Computed values

rev-vdW-DF2 predicts that an ordered monolayer of the carboxylic acid C13H26O2 (R-COOH → RCOO* + ½ H2, R = dodecyl) on bare Ti(0001) surface (areal density 3.85 nm⁻², 2-molecule supercell) (remark: not checked against measurements; r2SCAN+rVV10's magnetism here may be an artefact) has a work function of the uncoated surface of 4.59 eV. optB88-vdW on rev-vdW-DF2 geometries gives an ordered monolayer of the sulfonic acid C4H10O3S (R-SO3H → RSO3* + ½ H2, R = butyl) on bare Rh(111) surface (areal density 4.6 nm⁻², 2-molecule supercell) (remark: not checked against measurements; noisy by about 0.05 eV) a work function of the uncoated surface of 5.46 eV. r2SCAN+rVV10 on rev-vdW-DF2 geometries gives an ordered monolayer of the phosphonic acid C8H19O3P (R-PO(OH)2 → RPO3H* + H*, R = octyl, H* on a surface anion) on pristine RuO₂(110) (areal density 3.4 nm⁻², 2-molecule supercell) (remark: not checked against measurements; r2SCAN+rVV10's magnetism here may be an artefact) a work function of the uncoated surface of 5.61 eV. optB88-vdW on rev-vdW-DF2 geometries predicts that an ordered monolayer of the thiol C11H22S (R-SH → RS* + ½ H2, R = undec-10-enyl) on bare Ta(110) (5.21 molecules per nm², 2 per cell) (remark: not checked against measurements; noisy by about 0.05 eV) has a work function of the uncoated surface of 4.99 eV. BEEF-vdW on rev-vdW-DF2 geometries gives an ordered monolayer of the thiol C11H24OS (R-SH → RS* + ½ H2, R = 11-hydroxyundecyl) on bare Ir(111) surface (areal density 3.93 nm⁻², 1-molecule supercell) (remark: not checked against measurements) a work function of the uncoated surface of 5.71 eV. optB88-vdW on rev-vdW-DF2 geometries gives an ordered monolayer of the phosphonic acid C8H19O3P (R-PO(OH)2 → RPO3H* + ½ H2, R = octyl) on bare Al(111) surface (areal density 4.15 nm⁻², 2-molecule supercell) (remark: not checked against measurements; noisy by about 0.05 eV) a work function of the uncoated surface of 4.21 eV. r2SCAN+rVV10 on rev-vdW-DF2 geometries gives an ordered monolayer of the carboxylic acid C5H10O2 (R-COOH → RCOO* + ½ H2, R = butyl) on bare Cu(110) surface (areal density 5.58 nm⁻², 1-molecule supercell) (remark: not checked against measurements) a work function of the uncoated surface of 4.55 eV. optB88-vdW on rev-vdW-DF2 geometries gives an ordered monolayer of the carboxylic acid C12H22O2 (R-COOH → RCOO* + ½ H2, R = undec-10-enyl) on bare Ag(111) surface (areal density 4.63 nm⁻², 1-molecule supercell) (remark: not checked against measurements; noisy by about 0.05 eV) a work function of the uncoated surface of 4.80 eV. r2SCAN+rVV10 on rev-vdW-DF2 geometries gives an ordered monolayer of the thiol C6HF5S (R-SH → RS* + ½ H2, R = pentafluorophenyl) on bare Ru(0001) surface (areal density 3.17 nm⁻², 2-molecule supercell) (remark: not checked against measurements) a work function of the uncoated surface of 5.17 eV. optB88-vdW on rev-vdW-DF2 geometries gives an ordered monolayer of the phosphonic acid C12H27O3P (R-PO(OH)2 → RPO3H* + ½ H2, R = dodecyl) on bare Pd(111) surface (areal density 3.81 nm⁻², 1-molecule supercell) (remark: not checked against measurements; r2SCAN+rVV10's magnetism here may be an artefact; noisy by about 0.05 eV) a work function of the uncoated surface of 5.58 eV. rev-vdW-DF2 predicts that an ordered monolayer of the carboxylic acid C11H5F17O2 (R-COOH → RCOO* + ½ H2, R = 1H,1H,2H,2H-perfluorodecyl) on bare WC(0001), ending in W (areal density 3.42 nm⁻², 1-molecule supercell) (remark: not checked against measurements) has a work function of the uncoated surface of 5.12 eV. optB88-vdW on rev-vdW-DF2 geometries predicts that an ordered monolayer of the sulfonic acid C10H5F17O3S (R-SO3H → RSO3* + ½ H2, R = 1H,1H,2H,2H-perfluorodecyl) on bare Pt(111) surface (areal density 2.5 nm⁻², 1-molecule supercell) (remark: not checked against measurements; noisy by about 0.05 eV) has a work function of the uncoated surface of 6.00 eV. optB88-vdW on rev-vdW-DF2 geometries gives an ordered monolayer of the thiol C18H38S (R-SH → RS* + ½ H2, R = octadecyl) on bare ZrN(100) (3.18 molecules per nm², 1 per cell) (remark: not checked against measurements; noisy by about 0.05 eV) a work function of the uncoated surface of 2.71 eV. optB88-vdW on rev-vdW-DF2 geometries predicts that an ordered monolayer of the amine C4H11N (R-NH2 → RNH2*, R = butyl) on bare Nb(110) surface (areal density 4.34 nm⁻², 1-molecule supercell) (remark: not checked against measurements; noisy by about 0.05 eV) has a work function of the uncoated surface of 4.71 eV. rev-vdW-DF2 predicts that an ordered monolayer of the carboxylic acid C12H25NO2 (R-COOH → RCOO* + ½ H2, R = 11-aminoundecyl) on bare Mo(110) surface (areal density 3.58 nm⁻², 1-molecule supercell) (remark: not checked against measurements) has a work function of the uncoated surface of 4.86 eV. optB88-vdW on rev-vdW-DF2 geometries predicts that an ordered monolayer of the alcohol C8H18O (R-OH → RO* + ½ H2, R = octyl) on pristine RuAl(110) (areal density 3.99 nm⁻², 1-molecule supercell) (remark: not checked against measurements; r2SCAN+rVV10's magnetism here may be an artefact; noisy by about 0.05 eV) has a work function of the uncoated surface of 4.91 eV. r2SCAN+rVV10 on rev-vdW-DF2 geometries gives an ordered monolayer of the phosphonic acid C6H7O3P (R-PO(OH)2 → RPO3H* + ½ H2, R = phenyl) on bare CoSi2(111), ending in a Si-Co-Si trilayer (4.1 molecules per nm², 2 per cell) (remark: not checked against measurements) a work function of the uncoated surface of 5.34 eV. optB88-vdW on rev-vdW-DF2 geometries gives an ordered monolayer of the phosphonic acid C10H6F17O3P (R-PO(OH)2 → RPO3H* + ½ H2, R = 1H,1H,2H,2H-perfluorodecyl) on bare Co(0001) (3.17 molecules per nm², 1 per cell) (remark: not checked against measurements; noisy by about 0.05 eV) a work function of the uncoated surface of 5.24 eV. optB88-vdW on rev-vdW-DF2 geometries predicts that an ordered monolayer of the alkyne C10H18 (R-C≡CH → RCC* + ½ H2, R = octyl) on bare Ni(111) surface (areal density 4.81 nm⁻², 1-molecule supercell) (remark: not checked against measurements; noisy by about 0.05 eV) has a work function of the uncoated surface of 5.38 eV. r2SCAN+rVV10 on rev-vdW-DF2 geometries predicts that an ordered monolayer of the thiol C12H26S (R-SH → RS* + ½ H2, R = dodecyl) on clean Ta-terminated θ-TaN(0001) (areal density 5.38 nm⁻², 2-molecule supercell) (remark: not checked against measurements) has a work function of the uncoated surface of 5.24 eV. r2SCAN+rVV10 on rev-vdW-DF2 geometries gives an ordered monolayer of the phosphonic acid C4H11O3P (R-PO(OH)2 → RPO3H* + ½ H2, R = butyl) on bare tetragonal W2N(001), of the β-Mo2N type (3.64 molecules per nm², 2 per cell) (remark: not checked against measurements) a work function of the uncoated surface of 3.92 eV.